Task: estimate the r2SCAN meta-GGA result for AsBBaIr2 (I4mm, tetragonal).
Answer: atomic volume 19.4 Å³/atom